DFT results

CsKFeGeTe4 (I222) was studied in HSE, where its formation energy per atom equals -0.64 eV atom⁻¹.